Calculated properties

| crystal | case | method | remark | log10 of the first-order rate constant for reaction of the adsorbed species, in s⁻¹, at 250 °C |
|---|---|---|---|---|
| amorphous SiO2 with 4.1 OH per nm², carrying the product of O-H* + Mo(C6H6)2 → O-Mo(C6H6)(C6H6·H)* | reaction Mo(C6H6)(C6H6·H)* + H2 → Mo(C6H6·H)(H2)* + C6H6 (with further changes of bonds, with the co-reactant's H-H bond parted), 1.45 nm² cell, gas at 10 Pa | transition-state theory on HSE06-D3(BJ)//r2SCAN+rVV10 | not checked against measurements; a lower path may exist; from a constrained structure, not a true saddle; one patch of a glass that a learned potential made; the precursor's own reaction is doubtful; the slab has a lower form; with estimated vibrations | 0.1 |